Formula	Space group	Method	Remark	Magnetic moment [Bohr magnetons per atom]
CoO₄Ru₂	Fd3̄m	r²SCAN+U	the magnetic order is undecided	0.3
K4NiGe4	I-4	DFT (r2SCAN)	-	0.0
AgNbF6	P42/mcm	DFT (r2SCAN)	-	0.0
ordered Na₀.₅Li₀.₅CuO	Imm2	DFT (r2SCAN)	-	0.0
Sb₃Y₅	P6₃/mcm	DFT (PBE)	-	0.0
ilmenite-type CuVO3	R-3	DFT (PBE)	-	0.0
Gd2YH4	P-3m1	DFT (r2SCAN)	-	0.0
CCl₂N₂S₂	Pbca	r²SCAN+D4	-	0.0
TlCN	R3m	DFT (r2SCAN)	-	0.0
K2Pt3O8	C2/m	r²SCAN+rVV10	the magnetic order is undecided	0.0
LaPtSi	I4₁md	DFT (PBE)	-	0.0
K2UTcO6	R-3m	DFT (r2SCAN)	-	0.0
FePO4	Cmcm	r²SCAN+U+rVV10	-	0.0
O₂Pt	Pa3̄	HSE06+D3	-	0.0
Cr2Se3	R-3c	DFT (r2SCAN)	-	1.2
FeMnS₂	Pccm	DFT (r2SCAN)	-	0.0